Simulation summary

Within r²SCAN+rVV10, TaCl5 on clean Mo(110) (coverage 0.89 per nm², reacted: split into TaCl3 (on Mo) and 2 × Cl (on Mo), 2 Ta-Cl bonds opened) (remark: this method missed its lab check; other products may be lower) is found to have an E_ads for reactive adsorption from the gas phase (negative if exothermic) of -5.43 eV.
Within r²SCAN-D4//ωB97X-D3(BJ), ion-pair dissociation of gaseous AgBr into Ag⁺ and Br⁻ by electron impact (remark: not checked against measurements) is found to have a thermodynamic threshold (T = 0 K) of 7.30 eV.
a pair of neutral Rb and Tl atoms in vacuum (lowest electronic state found, relative to the separate atoms) was studied in scalar-relativistic LDA (remark: not checked against measurements; lacks spin-orbit coupling, which matters here), where its interaction energy ΔE_int at 1.8 Å equals 12.52 eV, its interaction energy ΔE_int at 2 Å equals 6.132 eV, its interaction energy ΔE_int at 2.2 Å equals 2.862 eV, its interaction energy ΔE_int at 2.4 Å equals 1.179 eV, its interaction energy ΔE_int at 2.6 Å equals 0.341 eV and its interaction energy ΔE_int at 2.8 Å equals -0.159 eV.
a free-standing (112) film of 8 cation layers cut from tetragonal (P42/nmc) ZrO2 (indexed on a 3.6 × 3.6 × 5.2 Å cell, with 3 H2O taken up on each face per 37 Å² cell) was studied in r²SCAN+rVV10 (remark: not checked against measurements; it may have no barrier to the lower form; some molecules are loosely bound and turn easily; sensitive to the arrangement of H; only metastable), where its absolute value of the vacuum-level discontinuity across the film equals 0.00 eV and its IP − IP_bare (each from the bulk valence band edge and averaged over both faces) equals 0.98 eV.
Within transition-state theory on HSE06-D3(BJ)//r²SCAN+rVV10, the etch step (*O)2(*S)SiF + HF(g) + H2O(g) → (*O)(*S)SiF2 + *OH + H2O(g) (HF breaking the Si-O back bond, with H2O as the proton's relay; S in place of one of the site's O neighbours) on hydroxylated α-cristobalite SiO2(101) with 4.9 single silanols per nm² (1.63 nm² cell) (remark: r2SCAN+rVV10 missed its lab check on barriers; the products lie above the transition state) is found to have a common logarithm of the elementary-step rate constant in s⁻¹ at 25 °C, referenced to the adsorbed state of -10.1, a common logarithm of the elementary-step rate constant in s⁻¹ at 250 °C, referenced to the adsorbed state of -0.8 and a common logarithm of the elementary-step rate constant in s⁻¹ at 600 °C, referenced to the adsorbed state of 4.0.
The reaction SiH2(NEt2)2 → SiH(NEt2)2* + H* (SiH2(NEt2)2 = bis(diethylamino)silane) at a full inhibitor layer of (dimethylamino)trimethylsilane (bound by SiMe3(NMe2) → SiC5H14N* + ½ H2; 2.0 per nm²) on bare W(110) (1.48 nm² cell, gas at 10 Pa) was studied in transition-state theory on rev-vdW-DF2//r²SCAN+rVV10 (remark: not checked against measurements; from a constrained structure, not a true saddle; the inhibitors move aside, over an unknown barrier; the top may be a constrained point on the way into the layer; with estimated vibrations), where its log10 of the forward rate constant from the adsorbed state (s⁻¹) at 250 °C equals 5.4.
a pair of neutral N and Ir atoms in vacuum (lowest electronic state found, relative to the separate atoms) was studied in scalar-relativistic PBE0 (remark: not checked against measurements; lacks spin-orbit coupling, which matters here), where its interaction energy ΔE_int at 0.8 Å equals 134.3 eV, its interaction energy ΔE_int at 0.9 Å equals 73.13 eV, its interaction energy ΔE_int at 1 Å equals 38.37 eV, its interaction energy ΔE_int at 1.1 Å equals 18.19 eV, its interaction energy ΔE_int at 1.2 Å equals 6.447 eV and its interaction energy ΔE_int at 1.3 Å equals -0.172 eV.
Within r²SCAN+rVV10, a slab model of the monoclinic HfO2 (001) surface (P21/c, free-standing, 6 cation layers) (with 2 × (O added as a peroxide) on each face per 26 Å² cell) (remark: not checked against measurements) is found to have an ECoN in cation layer 1 from the surface (mean of both sides) of 6.6, an ECoN in cation layer 2 from the surface (mean of both sides) of 6.5 and an ECoN in cation layer 3 from the surface (mean of both sides) of 6.6.
near-interface oxygen vacancy in a-HfO2/a-InGa3Zn2O8 (0.7 Å into the amorphous InGa3Zn2O8 from interface 2, at a site bonded to 1 Ga + 1 Hf + 1 Zn) was studied in HISS (remark: one site in one model; a metastable level in HSE06; the glass itself may hold the carrier; the same calculation in HSE06 missed its lab check), where its +1/0 trap level above the valence band edge of amorphous InGa3Zn2O8 equals 3.18 eV.
Within r²SCAN, an O atom (bonded to 1 Ga and 3 Zn; 2.68 Å from the defect) at an O vacancy (charge +2; the missing O was bonded to 2 In and 2 Zn; nearest metals Zn at 2.0 Å, In at 2.2 Å, In at 2.5 Å, Zn at 2.6 Å and Ga at 3.1 Å) in amorphous-phase InGaZnO4 (remark: not checked against measurements; a learned potential made the glass; includes a lasting rearrangement of the glass; without the cell's charged background, about 0.2 eV higher per unit of positive charge; with the core hole its sign may differ) is found to have an initial-state O 1s core-level binding energy shift relative to the O average in the defect-free film of 0.71 eV and an initial-state O 1s core-level shift (CLS) from the same atom's binding energy in the pristine structure of 0.25 eV.
Within RPBE, Si substituting for Mo at the metastable form of the coincidence interface of tetragonal MoSi2(110) with O-terminated α-quartz SiO2(0001) (one antisite atom per 1.59 nm², matched at 9:7 surface cells, rotated by 19°, SiO2 strained by 4.4% and 4%) (remark: the same calculation in r2SCAN missed its lab check; an idealized interface, with no sites tried inside the SiO2; the partner has distorted; the clean interface may be only metastable; the conductor would break within itself first; the fracture surfaces are metastable; the bare oxygen-rich face may have a lower form) is found to have a negative of the Rice–Wang embrittling potency for an antisite atom on the MoSi2 fracture surface of -0.11 eV.
Within harmonic transition-state theory on rev-vdW-DF2, H abstraction from adsorbed SiH2OC(CF3)(CHC(CF3)(O)), giving SiHOC(CF3)(CHC(CF3)(O))* + H*, on Cu(111) (remark: this method missed its lab check on barriers) is found to have a base-10 logarithm of the forward reaction rate constant in s⁻¹ at 200 °C of 9.1, a base-10 logarithm of the forward reaction rate constant in s⁻¹ at 300 °C of 9.7, a base-10 logarithm of the forward reaction rate constant in s⁻¹ at 400 °C of 10.1 and a log10(k_rev/s⁻¹) at 300 °C, per site at unit coverages of 11.0.
A Zn atom (bonded to 4 O; 3.98 Å from the defect) at an O vacancy (charge 0; the missing O was bonded to 3 In and 1 Ga; nearest metals Ga at 1.6 Å, In at 1.9 Å, In at 2.4 Å, In at 2.4 Å and Ga at 3.5 Å) in amorphous In-Ga-Zn oxide (In:Ga:Zn = 2:1:2) was studied in r²SCAN (remark: such values missed their lab check; a learned potential made the glass), where its ⁶⁷Zn NMR quadrupolar coupling parameter C_Q equals 24.8 MHz and its asymmetry ηQ of the quadrupole coupling tensor equals 0.29.
Within ωB97M-V//r²SCAN+rVV10, H2S adsorbed on amorphous Si2N2O with 1.7 NH2, 3.4 OH and 3.4 NH per nm² (coverage 0.85 per nm², intact) (remark: not checked against measurements; one small patch, and a learned potential made the glass; the surface is metastable, as it has a lower form) is found to have an E_slab+ads − E_slab − E_ads,free of -0.38 eV.
Within HSE, a vacancy of Al in wurtzite AlN (space group P63mc) (charge 0, spin 3/2, about C3v symmetry, nucleus: N with 4 Al at 1.88 to 1.91 Å, 5.04 Å from the atom with the most spin, mean of 3 alike) is found to have a ¹⁴N HFC principal value Aii (lowest in magnitude) of 0.22 MHz, a principal component of A(¹⁴N) with the second-largest magnitude of 0.23 MHz, a principal ¹⁴N hyperfine coupling constant of largest magnitude of 1.73 MHz and a core-polarization correction to the ¹⁴N Fermi-contact hyperfine coupling of -0.45 MHz.
a pair of neutral Ba and Bi atoms in vacuum (lowest electronic state found, head-on collision, by centre-of-mass energy) was studied in scalar-relativistic MP2 (remark: not checked against measurements), where its closest-approach distance at 300 eV equals 1.073 Å, its closest-approach distance at 1000 eV equals 0.799 Å and its closest-approach distance at 3000 eV equals 0.585 Å.
The reaction N-H* + PCl3 → N-PCl2* + HCl on a-Si3N4 with 4.3 NH2/nm² and 4.3 NH/nm² (1.16 nm² cell, gas at 10 Pa) was studied in transition-state theory on ωB97M-V//r²SCAN+rVV10 (remark: r2SCAN+rVV10 missed its lab check on sticking probabilities; its edge-sharing tetrahedra may be unusually reactive; one patch of a glass that a learned potential made; the adsorbed by-product has given its proton to another atom; the slab has a lower form), where its log10(k_rev/s⁻¹) at 250 °C equals -3.0.
Substitutional Be on the In site in zinc-blende InP (space group No. 216) (charge -1, no free-carrier scattering, 1e20 defects/cm³) was studied in HSE06 (partly with r²SCAN force constants) + T-matrix and Boltzmann transport (remark: the same calculation in r2SCAN missed its lab check on dopants that give free carriers; the defect's scattering is probably a little low), where its average rate of phonon scattering by defects at 0.5 THz equals 0.045 ns⁻¹, its average rate of phonon scattering by defects at 1 THz equals 0.88 ns⁻¹, its average rate of phonon scattering by defects at 1.5 THz equals 6.0 ns⁻¹, its average rate of phonon scattering by defects at 2 THz equals 27 ns⁻¹ and its average rate of phonon scattering by defects at 3 THz equals 64 ns⁻¹.
the gas-phase electron-impact dissociative ionization e + Rh(O)H → RhO⁺ + H + 2e was studied in ωB97M-V//ωB97X-D3(BJ) (remark: not checked against measurements), where its thermodynamic threshold (T = 0 K) equals 11.05 eV.
MoCl5 adsorbed on a full inhibitor layer of aniline (bound by aniline + OH* → C6H6N* + H2O; 4.2 per nm²), less one molecule per cell, on Cu2O(100) with bridging OH at an areal density of 5.6/nm², standing in for copper's native oxide (1.43 nm² cell) was studied in transition-state theory on rev-vdW-DF2//r²SCAN+rVV10 (remark: not checked against measurements; the adsorbed precursor is ionized, so this holds only at about one per cell; with estimated vibrations), where its Arrhenius activation energy for molecular desorption (400 °C) equals 1.27 eV, its lg(k_des/s⁻¹), molecular desorption, T = 250 °C equals 4.0, its lg(k_des/s⁻¹), molecular desorption, T = 400 °C equals 6.8 and its lg(k_des/s⁻¹), molecular desorption, T = 550 °C equals 8.5.
Within HSE06+rVV10 on r²SCAN+rVV10 geometries, individual Ru atom on a free-standing 1H-WSe2 membrane with a defect cut from its upper face by removing one W and three Se atoms bonded to it (remark: the same calculation in r2SCAN+rVV10 missed its lab check) is found to have a binding energy at the most stable site, relative to the free atom (positive = bound) of 6.58 eV, an energy of the transition state for crossing the sheet, with the free atom as zero of -5.66 eV, an energy at the most stable site relative to an adatom on the pristine sheet of -4.63 eV and a transition-state energy for passing through the sheet, relative to an adatom on the pristine sheet of -3.71 eV.
Within PBEsol ΔSCF on r²SCAN+rVV10 geometries, a C atom (bonded to H, O and 2 C) of intact adsorbed iPrOH on bare Si(100), with buckled dimers (p(2×2)) (coverage 0.85 per nm²) (remark: less sure, as electrons probably drifted into a level that the hole pulls down) is found to have a binding energy Eb of the carbon 1s level with respect to the vacuum level of the surface without adsorbates (calibrated to one measured line) of 292.29 eV.
The A step (close-packed, with a square microfacet) on the (111) surface of nickel silicide NiSi2 (fluorite structure, unreconstructed, terrace ending in a whole Si-Ni-Si layer, one layer high, from the vicinal (112) surface with terraces 8.8 Å wide, third lowest-energy edge termination in PBEsol at midway chemical potentials, whose least coordinated atom is Ni with 4 neighbours, with 1 fewer Si atom per period than the crystal and its terraces would have, for the Ni atom with 4 neighbours within 2.80 Å) was studied in GGA-PBEsol, where its displacement u⊥ from the bulk lattice site (normal to the vicinal plane, positive outwards) equals -0.21 Å, its mean signed deviation of bond lengths from their bulk values equals -5.3 % and its centroid of the occupied d-projected DOS with respect to EF equals -2.36 eV.
Substitutional Na on the Ga site in wurtzite GaN (space group No. 186) (in its lowest form at each charge) was studied in DD-r²SCAN (remark: not checked against measurements), where its lowest diagonal component of the elastic dipole tensor in its principal axes, for charge state -2 and a Fermi level at the valence band edge (positive if it swells the crystal) equals 9.9 eV, its elastic dipole P_mid (intermediate eigenvalue, positive for outward expansion of the crystal), charge -2, EF = VBM equals 9.9 eV and its P_max(q = -2, EF = E_VBM), largest eigenvalue of the elastic dipole tensor (positive = expansion) equals 12.9 eV.
Within CCSD(T)//ωB97X-D3(BJ), the gas-phase electron-impact dissociative ionization e + RhF(CO)2 → Rh(CO)2⁺ + F + 2e (remark: not checked against measurements; a ground state's spin is unsure) is found to have a thermodynamic threshold (T = 0 K) of 12.27 eV.
gaseous n-C6H14 (name: hexane) was studied in CCSD(T)//ωB97X-D3(BJ), where its first vertical ionization energy equals 10.99 eV and its adiabatic ionization energy equals 9.97 eV.
Within r²SCAN+rVV10, a freestanding (101)-oriented tetragonal ZrO2 (P42/nmc) thin film with a thickness of 6 cation layers (indexed on a 3.6 × 3.6 × 5.2 Å cell, bare, doped with 1 Si for Zr per 45 Å² cell, dopants in the second cation layer) (remark: not checked against measurements) is found to have an ECN_av(Si) of 4.0, an average bond length around silicon of 1.679 Å, an average atoms-in-molecules (AIM) charge on silicon of 3.20 e and a change in bond vectors far from the dopant atoms (mean) of 0.04 Å.
an adlayer of dmpd on Ru(10-11) (1.59 nm² cell, dmpd: 2,4-dimethylpentadienyl) was studied in r²SCAN+rVV10//rev-vdW-DF2 (remark: not checked against measurements), where its average formation energy per adsorbed species at 0.6 per square nanometre, relative to CH4 and H2 in the gas phase equals 4.02 eV, its average formation energy per adsorbed species at 1.3 per square nanometre, relative to CH4 and H2 in the gas phase equals 4.11 eV, its average formation energy per adsorbed species at 1.9 per square nanometre, relative to CH4 and H2 in the gas phase equals 4.30 eV and its average formation energy per adsorbed species at 2.5 per square nanometre, relative to CH4 and H2 in the gas phase equals 4.63 eV.
Within r²SCAN, an excess Ru atom in non-crystalline Ta36Si14N50 (relaxed from the largest voids, mean over sites) (remark: this method missed its lab check; a learned potential made the glass; the glass settled further at some sites; single hops understate the barrier to diffusion) is found to have an energy barrier of the most facile single hop of 1.38 eV and a saddle-point energy of the lowest-barrier hop relative to bulk Ru of 1.84 eV.
Within HSE06 on r²SCAN+rVV10 geometries, polar orthorhombic (Pca21) Hf0.5Zr0.5O2 with Ge on 6.25% of the cation sites ((001) film at 0% biaxial strain, one quasi-random Hf15Zr15Ge2O64 cell, lowest unconstrained path found for polarization reversal in 32 formula units) (remark: not checked against measurements) is found to have a ΔEsw (switching barrier) of 15.7 meV per formula unit.
the reaction Ti(NH2)Cl4* + H* → Ti(NH2)Cl3* + HCl* on the N/Ti-terminated TiN(100) surface was studied in r²SCAN+rVV10//rev-vdW-DF2 (remark: the same calculation in rev-vdW-DF2 missed its lab check; only an estimate, as no saddle converged; a reactant or product has no intact minimum), where its activation barrier with respect to the separately adsorbed reactants equals 1.87 eV.
A Zn atom (bonded to 4 O; 3.11 Å from the defect) at interstitial H (charge -1; as a hydroxyl; nearest metals Ga at 2.5 Å, In at 2.7 Å, Ga at 2.8 Å, In at 3.0 Å and Zn at 3.1 Å) in a-InGaZnO (In:Ga:Zn = 1:1:2) was studied in r²SCAN (remark: not checked against measurements; a learned potential made the glass; the structure isn't a minimum in HSE06; metals trap two of the electrons, and in HSE06 such forms are almost never as stable as charge +1; includes a lasting rearrangement of the glass; without the cell's charged background, about 0.2 eV higher per unit of positive charge; with the core hole its sign may differ), where its initial-state Zn 1s core-level binding energy shift relative to the Zn average in the defect-free film equals -0.30 eV and its initial-state Zn 1s core-level shift (CLS) from the same atom's binding energy in the pristine structure equals -0.32 eV.